First-principles data

Crystal, Case, Method, Remark, Quadrupole coupling C_Q of ⁶⁷Zn [MHz], Field-gradient asymmetry η
low-density amorphous InGaZnO4 (5.53 g/cm³), "Zn atom (bonded to 4 O; 2.89 Å from the defect) at interstitial H (charge -1; as a hydroxyl; nearest metals Ga at 2.4 Å, In at 2.8 Å, In at 2.8 Å, Ga at 2.9 Å and Zn at 2.9 Å)", r²SCAN, "such values missed their lab check; a learned potential made the glass; it may ionize in a larger cell; metals trap two of the electrons, and in HSE06 such forms are almost never as stable as charge +1; includes a lasting rearrangement of the glass; the sign means little, as η is near 1", 18.6, 0.93